DFT results

With PBE, we obtain for AsMnO4 (Cmcm) a calculated band gap Eg of 0.00 eV.
Calculations on the cubic double perovskite Ba2NbO6Y (110) surface (thickness t = 9.0 Å) with LAK (remark: doubtful: it includes the strain energy of another functional's geometry) yield a surface energy γ of 1.47 J/m^2.
With HSE06@PBE, we obtain for the AlInO3 (11-20) surface (R3m) (thickness t = 8.1 Å) an IP of 7.79 eV.
Calculations on AgAsCdS3 (Cc) with PBEsol yield an average volume per atom of 21.4 Å³/atom.
With PBE, we obtain for the As2CaCd2 (11-20) surface (P-3m1) (thickness t = 8.9 Å) a surface energy γ of 0.59 J/m^2.
Calculations on Ga3InMg2O8 (R-3m) with PBE yield an average volume per atom of 11.4 Å³/atom.
Calculations on an Au-for-Mg substitution in Al2MgO6Si (P-3m1) (site fraction 1/4) with PBE+D3(BJ) yield a total spin moment ms of the cell of 1 μB and a maximum atom-resolved spin moment of 0.486 μB.
With PBEsol, we obtain for a Cr-for-Mn substitution (site 1 of 2) in MgMn4O6 (P-1) (site fraction 1/12) a total spin moment ms of the cell of 3 μB and a maximum atom-resolved spin moment of 3.605 μB.
With PBE, we obtain for the (10-10) surface of SnSiC2 (P63mc) (14.5 Å film) a surface energy γ of 1.57 J/m^2.
Calculations on the AsCuMg (001) surface (P4/nmm) (thickness t = 6.2 Å) with PBEsol yield a WF of 3.36 eV.
With PBE, we obtain for Ag5Co2Pd2Sn3 (P3m1) (remark: doubtful: it includes the strain energy of another functional's geometry) an E_form of 0.06 eV atom⁻¹.
With PBE, we obtain for the ordered CdSe0.5Te0.5 (11-20) surface (P3m1) (thickness t = 11.1 Å) an IP of 5.40 eV.
With MS2, we obtain for a neutral vacant N site (site 3 of 4) in Al2GaInN4 (Pm) (32-atom simulation cell, with respect to the elemental phases) (remark: doubtful: it includes the strain energy of another functional's geometry) a defect formation enthalpy ΔHf of 3.93 eV.
With PBE, we obtain for a (001)-oriented film of BNi (ca. 9 Å thick, outermost boron exchanged for phosphorus) a WF of 4.70 eV.
Calculations on the N2TiV (110) surface (P4/mmm) (thickness t = 8.3 Å) with PET-OMat-S (machine-learned potential) yield a surface energy γ of 0.87 J/m^2.
Calculations on the (11-20) surface of ScGaAlN3 (P3m1) (9.2 Å film) with PBEsol yield an IP of 4.48 eV.